With rev-vdW-DF2 on r2SCAN+rVV10 geometries, we obtain for one Mo atom on free-standing monolayer h-BN with a single B vacancy, at 2% biaxial tension (remark: the same calculation in r2SCAN+rVV10 missed its lab check) a maximum binding energy over all sites, relative to the free atom (positive = bound) of 9.81 eV, an energy at the penetration transition state, referenced to the free atom of -8.13 eV, an energy at the most stable site relative to an adatom on the pristine sheet of -9.54 eV and an energy change from an adatom on the pristine sheet to the transition state for crossing the sheet of -7.86 eV.
With RPBE on r2SCAN+rVV10 geometries, we obtain for one Ru adatom on free-standing monolayer 1H-MoS2 with a pore made by emptying the three S columns around one ring (remark: the same calculation in r2SCAN+rVV10 missed its lab check) a maximum binding energy over all sites, relative to the free atom (positive = bound) of 5.33 eV, an energy at the penetration transition state, referenced to the free atom of -4.06 eV, an energy at the most stable site relative to an adatom on the pristine sheet of -3.07 eV and an energy change from an adatom on the pristine sheet to the transition state for crossing the sheet of -1.80 eV.
Calculations on single Bi atom on S-deficient freestanding monolayer 1H-WS2, one S atom removed from the top surface with RPBE on r2SCAN+rVV10 geometries (remark: the same calculation in r2SCAN+rVV10 missed its lab check) yield a maximum binding energy over all sites, relative to the free atom (positive = bound) of 1.73 eV, an energy at the penetration transition state, referenced to the free atom of 7.63 eV, an energy at the most stable site relative to an adatom on the pristine sheet of -1.80 eV and an energy change from an adatom on the pristine sheet to the transition state for crossing the sheet of 7.56 eV.
With DFT (r2SCAN), we obtain for the O-P pair (interstitial O and P on Cu's site) in Cu in Fm-3m (108-site supercell) (remark: not checked against measurements) a binding energy Eb in the most energetically favorable arrangement identified (positive values indicate attraction) of 0.465 eV.
With RPBE on r2SCAN+rVV10 geometries, we obtain for one Ir atom on free-standing pristine monolayer 1H-WSe2 (remark: the same calculation in r2SCAN+rVV10 missed its lab check) a maximum binding energy over all sites, relative to the free atom (positive = bound) of 1.70 eV and an energy at the penetration transition state, referenced to the free atom of -0.14 eV.
With DFT (r2SCAN), we obtain for the substitutional-interstitial Cu-C pair (Cu on the Ir site) in cubic Ir (iridium) in Fm-3m, #225 (cell with 108 lattice sites, defect–defect distance 4.33 Å, 1 bridging host atom, C 6-fold coordinated to Ir) (remark: not checked against measurements) a pair binding energy (positive when binding is favorable) of 0.063 eV.
Calculations on single Al atom on freestanding 1H-MoTe2 monolayer with an Te divacancy formed by removing the top and bottom Te atoms of one column with HSE06+rVV10 on r2SCAN+rVV10 geometries (remark: the same calculation in r2SCAN+rVV10 missed its lab check) yield a maximum binding energy over all sites, relative to the free atom (positive = bound) of 4.31 eV and an energy at the most stable site relative to an adatom on the pristine sheet of -2.56 eV.
Calculations on the substitutional-interstitial Al-C pair (Al on the Ru site) in hexagonal Ru (ruthenium) in P6_3/mmc, #194 (separated by 3.33 Å, 3 host atoms adjacent to both, 6 Ru around C, 96-site supercell) with RPBE on rescaled r2SCAN geometries (remark: not checked against measurements; the interaction reaches far, so further shells and periodic images may matter) yield a pair binding energy (positive when binding is favorable) of 0.156 eV.
With rev-vdW-DF2 on r2SCAN+rVV10 geometries, we obtain for one Cu atom on free-standing monolayer 1H-MoTe2 with one Te vacancy in the upper face (remark: the same calculation in r2SCAN+rVV10 missed its lab check) a maximum binding energy over all sites, relative to the free atom (positive = bound) of 3.31 eV and an energy at the most stable site relative to an adatom on the pristine sheet of -2.01 eV.
Calculations on one Pd atom on free-standing graphene with a six-atom hole (one ring) whose 6 rim atoms each carry one F with r2SCAN+rVV10 (remark: this method missed its lab check) yield a maximum binding energy over all sites, relative to the free atom (positive = bound) of 1.83 eV, an energy at the penetration transition state, referenced to the free atom of 0.15 eV, a most favourable site energy per Pd atom relative to bulk Pd of 2.61 eV, a transition-state energy of through-layer migration, bulk palladium as reference of 4.59 eV, an energy at the most stable site relative to an adatom on the pristine sheet of -0.31 eV and an energy change from an adatom on the pristine sheet to the transition state for crossing the sheet of 1.67 eV.
With HSE06+rVV10 on r2SCAN+rVV10 geometries, we obtain for Al on free-standing graphene with a 21.8° tilt GB (5-7 defects) (remark: the same calculation in r2SCAN+rVV10 missed its lab check) a maximum binding energy over all sites, relative to the free atom (positive = bound) of 1.95 eV, an energy at the penetration transition state, referenced to the free atom of 3.69 eV, an energy at the most stable site relative to an adatom on the pristine sheet of -0.81 eV and an energy change from an adatom on the pristine sheet to the transition state for crossing the sheet of 4.82 eV.
Calculations on single Fe atom on freestanding 1H-phase WS2 monolayer with both S atoms removed from each of two neighbouring columns with r2SCAN+rVV10 (remark: this method missed its lab check) yield a maximum binding energy over all sites, relative to the free atom (positive = bound) of 4.08 eV, an energy at the penetration transition state, referenced to the free atom of -1.75 eV, a most favourable site energy per Fe atom relative to bulk Fe of 0.80 eV, a transition-state energy of through-layer migration, bulk iron as reference of 3.13 eV, an energy at the most stable site relative to an adatom on the pristine sheet of -2.43 eV and an energy change from an adatom on the pristine sheet to the transition state for crossing the sheet of -0.10 eV.